Computed values

reaction Al(CH3CH(CH2)CH3)(acac)* → Al(CH3CH(CH2)CH3)* + acac* on Al-terminated Ni2Al3(10-11), acac: acetylacetonate | r²SCAN+rVV10//rev-vdW-DF2 (remark: this method puts whole depositions too far uphill) | reaction energy (each species adsorbed separately) 0.20 eV
the aqueous cleavage of the Zn-O bond of Zn(OH)(H2O)2-OZn(OH)(H2O)2 (a cluster model of an oxide of In, Ga, Zn or Sn, such as IGZO or ITO) by H2PO4⁻, 3 further explicit waters, etchant at 1 mol/L, a path on which the metal first binds the new group | PBE0-D3(BJ)/SMD//B3LYP-D4 (remark: this method missed its lab check; the metal has fewer neighbors than in many solids, so may react far more easily than its film; the metal may hold too few waters; ωB97M-V's barriers on metals are below measured ones; forms with a further bridge, which can be much lower, were left out) | Gibbs energy barrier at 25 °C (largest rise from the reactants or any minimum reached first) 20.2 kJ/mol | log10 of the Eyring rate per bond in s⁻¹ (25 °C, 1 mol/L of etchant) 9.2